Computed values

The (10-10) surface of Zr2VN3 (P-3m1) (5.4 Å film) was studied in PET-OMAD-S (machine-learned potential), where its surface formation energy equals 2.4 J m-2.

The (0001) surface of Ti (P6/mmm) (6.5 Å film) was studied in DFT-PBEsol, where its surface formation energy equals 2.1 J m-2. As measured, Ti (phase not stated) has a mean surface energy of 1.7 J/m² (high temperature, printed temperature unit doubtful).